formula & symmetry & system & theory & remark & formation energy [eV] \\
\hline
SnSi5 & Cmc21 & neutral Sn vacancy, 36-atom cell, Si-rich & LDA & doubtful: it includes the strain energy of another functional's geometry & 4.23 \\
Al1 Mg1 O4 Sc1 & Imma, orthorhombic & neutral Sc on the Al site (ScAl), 28-atom supercell, referenced to the pure elements & TM & doubtful: it includes the strain energy of another functional's geometry & -0.82 \\